Calculated properties

hydroxylated α-Al2O3(0001), with 15.3 bridging OH per nm², reaction O-AlMeCl* + O3 → O-AlCl(OOOMe)* (oxidant's insertion; following O-H* + AlMe2Cl → O-AlMeCl* + CH4; the grafted Al is bonded to one O and two OH of the surface), 1.37 nm² cell; RPBE//r2SCAN+rVV10 (remark: not checked against measurements; a barrierless path may exist; a higher saddle may lie on the way; one determinant describes ozone poorly; the saddle covers only a later part of the step; the saddle covers only part of the step); backward reaction barrier 1.96 eV